Simulation summary

Crystal	Space group	Case	Method	Remark	Result
atomic N coadsorbed with 9.4 preadsorbed NH per nm² on Rh(211)	-	surface cell area 1.07 nm²	r²SCAN+rVV10//rev-vdW-DF2	the same calculation in rev-vdW-DF2 missed its lab check on clean surfaces; the layer rearranges into a higher form than its reference, and a lower one may exist; the slab's lower magnetic state isn't used	reaction energy of formation from gaseous NH3 and gaseous H2 1.70 eV; ΔE_ads relative to the clean surface (positive = weaker adsorption) 1.49 eV
In hopping along the Cu/TiN coincidence interface (Cu(111) ∥ TiN(111), Ti-terminated)	-	4:3 lattice match, 30° rotation, strains of -2.4% and -2.4% in TiN	RPBE	the same calculation in r2SCAN missed its lab check; an idealized interface; may depend on the cell's width	energy of the In interstitial/interstitialcy relative to the lowest-energy In configuration there 2.77 eV
hexagonal La2O3	-	Zr_La–O_i center, charge +1, at a 6-fold site of O, C1 symmetry, local vibrational mode: the only one found about its light atoms, mainly a stretch of O-O	PBEsol at r²SCAN's lattice	its lab check passed, but had no case like this	harmonic vibrational frequency 887 cm⁻¹
the reaction TiCl4(g) + 4 Si2H6(g) → TiSi2(s) + 2 SiCl2(g) + 4 H2(g) + 4 SiH4(g)	-	-	ωB97M-V with measured sublimation enthalpies and rev-vdW-DF2's formation energy of the solid	this method missed its lab check	Δ_rH(298 K) 0.62 eV
RuCl2(CO)3 on Zn/Ru(0001) at an Zn precoverage of 15.7 atoms/nm²	-	surface cell area 1.59 nm²	r²SCAN+rVV10//rev-vdW-DF2	the same calculation in rev-vdW-DF2 missed its lab check on clean surfaces; it may split as it lands	adsorption energy E_ads (negative = bound) -2.68 eV
a-In-Ga-O (cation ratio In:Ga = 1:1)	-	O atom (bonded to 4 In; 3.77 Å from the defect) at an O vacancy (charge +2; the missing O was bonded to 3 In and 1 Ga; nearest metals In at 2.1 Å, Ga at 2.2 Å, In at 2.3 Å, In at 2.6 Å and Ga at 3.4 Å)	r²SCAN	such values missed their lab check; a learned potential made the glass	C_Q(¹⁷O) 1.91 MHz; electric field gradient asymmetry parameter 0.86
surface reaction Si2Cl6(a) → 2 SiCl3(a) on Si-terminated TaSi2 (10-12) precovered with 17.7 Ta per square nanometre	-	surface cell area 1.53 nm²	RPBE//rev-vdW-DF2	the layer has a lower arrangement that the search missed; only an estimate, as no saddle converged; a reactant or product has no intact minimum	E_a,app (from the gas-phase reactant) -0.33 eV
(0001)-oriented α-Al2O3 with a hydroxylated surface (15.3 bridging OH sites/nm²)	-	ordered monolayer of the aminosilane C10H12F5NSi (O-H* + R-SiMe2(NMe2) → O-SiMe2R* + HNMe2, R = pentafluorophenyl)	r²SCAN+rVV10 on rev-vdW-DF2 geometries	not checked against measurements; a small difference, which magnifies errors; at one density or more, includes a rearrangement of the surface	energy change per molecule added on taking the packing density from 2.56 to 3.41 per nm² (negative if energy is released) 5.2 eV
diamond (space group Fd-3m) doped with 1.56 at.% substitutional bismuth on carbon sites (2.8×10²¹ atoms/cm³)	-	without spin-orbit coupling, periodic arrangement of neutral dopant atoms, undoped bulk r2SCAN cell dimensions	HSE06 on r²SCAN geometries	this method missed its lab check	m*_opt (undoped host, rigid bands, same electron concentration) 0.425 m₀; unscreened plasmon energy of the undoped host at matched electron density in the rigid-band approximation (RBA) 3.00 eV
isolated Mn adatom on Pt(111)	-	adsorption only, no surface reaction	RPBE	the same calculation in r2SCAN+rVV10 missed its lab check	energy released on adsorbing a free atom from vacuum (positive if exothermic) 3.53 eV
rutile SnO2	P42/mnm	Mn_Sn defect, neutral defect with 3 unpaired electrons, concentration 1 × 10²⁰ cm⁻³	HSE06 (partly with r²SCAN force constants) + T-matrix and Boltzmann transport	the same calculation in r2SCAN missed its lab check; leaves out scattering by the defect's spin or reorientation	average rate of phonon scattering by defects at 1.5 THz from bond-stiffness changes alone 0.11 ns⁻¹; average rate of phonon scattering by defects at 2 THz from bond-stiffness changes alone 0.47 ns⁻¹; average rate of phonon scattering by defects at 3 THz from bond-stiffness changes alone 6.9 ns⁻¹; average rate of phonon scattering by defects at 4 THz from bond-stiffness changes alone 31 ns⁻¹; average rate of phonon scattering by defects at 6 THz from bond-stiffness changes alone 33 ns⁻¹; average rate of phonon scattering by defects at 8 THz from bond-stiffness changes alone 64 ns⁻¹
In-Ga-Zn oxide (amorphous, 2:1:2 metal atomic ratio)	-	O atom (bonded to 3 In and 1 Zn; 3.26 Å from the defect) at an O vacancy (charge +2; the missing O was bonded to 2 In, 1 Ga and 1 Zn; nearest metals Zn at 2.0 Å, Ga at 2.5 Å, In at 2.6 Å, In at 2.7 Å and Ga at 2.8 Å)	LAK on r²SCAN geometries	such values missed their lab check; a learned potential made the glass	C_Q(¹⁷O) -2.68 MHz
single added Co atom in borophosphosilicate glass of composition B:P:Si = 3:2:14	-	energetically preferred site of each cell, arithmetic mean over cells	PBEsol on r²SCAN geometries	not checked against measurements; the glass is a bond-switching model	trap level E_t − E_v (+/2+) 1.40 eV; trap level E_t − E_v (0/+) 3.04 eV; trap level E_t − E_v (-/0) 3.25 eV
hexagonal TaN	P-6m2	Os_N defect, element-rich limits at μ_i = μ_i(pure element) or where a vacancy formation energy reaches zero, other compounds neglected	r²SCAN	not checked against measurements; may not be converged with the cell's size	defect formation energy of dissolved Os, Ta-rich chemical potentials, bulk Os reference 9.57 eV; defect formation energy of dissolved Os, N-rich chemical potentials, bulk Os reference 12.22 eV
cubic W	Im-3m	free-standing 1.12 nm thick (110) film, 5 layers of atoms, upper face decorated with ordered oxygen adatoms at an areal density of 7 nm⁻²	RPBE on rescaled r²SCAN geometries	this method missed its lab check on elements' work functions	electron work function W, mean of the top and bottom sides 4.80 eV
HfO2(001) (monoclinic, clean surface)	-	C atom (in C3H9Si; bonded to 3 H and Si; C-Si 1.86 Å; one of 2 alike) of reacted SiHMe3 (split into C3H9Si (on Hf and O) and H (on Hf)), coverage = 0.95/nm2	PBEsol ΔSCF on r²SCAN+rVV10 geometries	its lab check passed, but had no case like this; the surface is metastable, as it has a lower form; other products may be lower	C 1s binding energy (referenced to the vacuum level of the adsorbate-free surface, calibrated to one measured line) 289.66 eV
adlayer of atomic Ni on Ni/Si-terminated NiSi(010) (axes b < a < c)	-	surface cell area 1.16 nm²	optB88-vdW//rev-vdW-DF2	not checked against measurements; the surface itself rearranges; may be far too high, as forms that rebuild the surface were set aside	mean formation energy per adsorbate at 17.3 per nm², against Ni(s) -0.07 eV
In-Ga-Zn oxide (amorphous, 10:1:1 metal atomic ratio)	-	In atom (bonded to 7 O at 2.10 to 2.56 Å), pristine, quenched model 6	LAK on r²SCAN geometries	such values missed their lab check, which had only other elements; a learned potential made the glass	¹¹⁵In nuclear quadrupole coupling constant (C_Q) -196 MHz
reaction AlH3(N(CH3)3)* → AlH2(N(CH3)3)* + H* on Al/Ni-terminated NiAl(110) precovered with 3.7 (Cp) per nm²	-	surface cell area 1.64 nm²	harmonic transition-state theory on optB88-vdW//rev-vdW-DF2	the same calculation in rev-vdW-DF2 missed its lab check on clean surfaces' barriers; the layer rearranges into a higher form than its reference, and a lower one may exist; may be too fast, as any rise to the separated fragments isn't counted	decadic logarithm of the forward rate coefficient in s⁻¹ at 200 °C 12.2; decadic logarithm of the forward rate coefficient in s⁻¹ at 300 °C 12.4; decadic logarithm of the forward rate coefficient in s⁻¹ at 400 °C 12.5; log10 of the reactive uptake coefficient at 300 °C, excluding site blocking by the layer 0.0
adsorbate-free Ir(111)	-	band of the symmetric N-C stretch of CH3 bonded to N (4 modes per cell) at the reacting site after the step Ti(NMe2)4 → Ti(NMe2)3* + NMe2*, cell area 1.0 nm²	PBEsol	the product may have lower forms	d_avg of the bonds involved in the stretching mode 1.457 Å
adsorbate-free Mo(110)	-	C atom (in C6H18N3Ti; bonded to 3 H and N; C-N 1.46 Å; one of 5 alike) of the adsorbed product of the step Ti(NMe2)4 → Ti(NMe2)3* + NMe2*, coverage = 0.89/nm2	r²SCAN ΔSCF on r²SCAN+rVV10 geometries	not checked against measurements; the product may have lower forms	core-level C 1s binding-energy shift (relative to C bonded to 3 H and N in gaseous Ti(NMe2)4, a mean over 8 such atoms, after adding the adsorbate-free surface's work function) -0.51 eV; initial-state part of the C 1s shift (relative to C bonded to 3 H and N in gaseous Ti(NMe2)4, a mean over 8 such atoms, after adding the adsorbate-free surface's work function) 1.73 eV; final-state (screening) part of the C 1s shift (relative to C bonded to 3 H and N in gaseous Ti(NMe2)4, a mean over 8 such atoms, after adding the adsorbate-free surface's work function) -2.24 eV
aqueous cleavage of the Ti-N bond of Ti(OOH)(OH)2-NHTi(OH)3 (a cluster model of titanium nitride in peroxide) by HCl	-	3 additional explicit water molecules, 1 M preassociated etchant, incoming ligand binds to the metal first	ωB97M-V/SMD//B3LYP-D4	this method missed its lab check; no saddle was found, so a constrained structure stands in for it; includes the metal's uptake of water; the metal may hold too few waters; forms with a further bridge, which can be much lower, were left out	E_el(TS2, Ti–N cleavage) − E_el(separated reactants) -64.1 kJ/mol
(0001) face of wurtzite-structure ZnO after hydroxylation, carrying 5.6 OH bridges per nm²	-	Cl atom (bonded to Al, and to Zn of the surface; Cl-Al 2.38 Å, Cl-surface Zn 2.30 Å) of intact adsorbed AlCl3, coverage = 0.92/nm2	r²SCAN ΔSCF on r²SCAN+rVV10 geometries	its lab check passed, but had no case like this; the slab has an unscreened polarization field; partly dissociated, with a bond stretched by over 18%; the slab's own field lowers the top's lines by roughly 0.2 eV against the substrate's; at best metastable, as a reacted form is lower; a bond of the surface opens	Cl 2p3/2 binding energy (referenced to the vacuum level of the adsorbate-free surface, calibrated to one measured line) 202.11 eV
substitutional Zn on an Hf site near the amorphous HfO2/amorphous In3GaZn2O8 interface	-	8-coordinated site (all O) in amorphous HfO2, 0.9 Å away from interface 2	HSE06	one site in one model; includes a wider rearrangement of the stack; involves a charge at which the stack's own anions bond to each other; this method missed its lab check; includes rebonding	mass-weighted atomic displacement on charge capture or emission, ΔQ (0/-2) 18.2 amu^½ Å
SiH4* → SiH3* + H* on the Si-terminated CoSi2(111) surface with 3.4 acac/nm² preadsorbed	-	1.49 nm² cell, acac: acetylacetonate	rev-vdW-DF2	the layer has a lower arrangement that the search missed; the surface itself rearranges; counts from the reactant's rearranged layer; the top may be too high, as its layer is in a higher form than the reactant's	transition-state Si–H bond length for the bond being broken 1.64 Å; magnitude of the imaginary frequency at the transition state in the rigid-slab approximation 408 cm⁻¹; Bader charge on the adsorbate in the transition state (net) -0.22 e; zero-point energy contribution to the forward activation barrier -0.04 eV
an extra Ir atom in amorphous SiOCN with 11% H	-	charge +3, Fermi level at mid-gap, mean over cells' lowest sites	HSE06 on r²SCAN geometries	not checked against measurements; the glass is a bond-switching model; charge or spin leaves the guest in some cells	formation energy with μ_Ir set to the energy of an isolated Ir atom 2.34 eV
amorphous In-Zn oxide (In:Zn = 2:1)	-	O atom (bonded to 3 In and 1 Zn; 2.99 Å from the defect) at two interstitial H from a split H2 (charge 0; as one H on metal and a hydroxyl; the metals nearest to either H are Zn at 1.6 Å, Zn at 2.4 Å, In at 2.5 Å, Zn at 2.6 Å and In at 2.7 Å)	HSE06 on r²SCAN geometries	such values missed their lab check; a learned potential made the glass; the sign means little, as η is near 1	C_Q(¹⁷O) -1.62 MHz
amorphous In-Ga-Zn oxide (In:Ga:Zn = 2:1:3)	-	Ga atom (bonded to 4 O; 3.51 Å from the defect) at an O vacancy (charge +2; the missing O was bonded to 2 In and 2 Zn; nearest metals In at 2.3 Å, In at 2.6 Å, Zn at 2.7 Å, Zn at 3.0 Å and Zn at 3.1 Å)	r²SCAN	such values missed their lab check; a learned potential made the glass	nuclear quadrupole coupling constant C_Q of ⁷¹Ga -7.0 MHz; electric field gradient asymmetry parameter 0.69
gaseous MoO2(Me-amd)2	-	name: bis(N,N'-dimethylacetamidinato)dioxomolybdenum	binary-encounter-Bethe (BEB) theory on G0W0 levels//ωB97X-D3(BJ)	not checked against measurements	σ_ion (total, electron impact, 70 eV) 39.9 Å²; σ_ion (total, electron impact, 100 eV) 39.2 Å²; σ_ion (total, electron impact, 200 eV) 31.6 Å²; σ_ion (total, electron impact, 500 eV) 18.8 Å²; σ_ion (total, electron impact, 1000 eV) 11.5 Å²
gas-phase dissociative ionization e⁻ + SbCl2(NEtMe) → SbCl(NEtMe)⁺ + Cl + 2 e⁻	-	-	PBE0-D3(BJ)//ωB97X-D3(BJ)	not checked against measurements	0 K thermochemical limit for the reaction 10.17 eV
V_O–2H complex near the a-Al2O3/β-Ga2O3(-201) interface	-	distance from interface 1 into the amorphous Al2O3: 3.1 Å	HSE06	one site in one model; a lower structure may be missing; its depth differs with its charge; not checked against measurements	binding energy (positive if bound) relative to 2 separate atoms of interstitial H 5.3 Å into the amorphous Al2O3 (Fermi level at the CBM of β-Ga2O3) 0.50 eV
Ge on Hf's site near the interface of monoclinic HfO2(001) on amorphous SiO2	-	0.5 Å into the monoclinic HfO2 layer from interface 2, 7-fold coordinated by O	HISS	one site in one model; includes a wider rearrangement of the stack; the same calculation in HSE06 missed its lab check	effective correlation energy U_eff at charge state 0 4.23 eV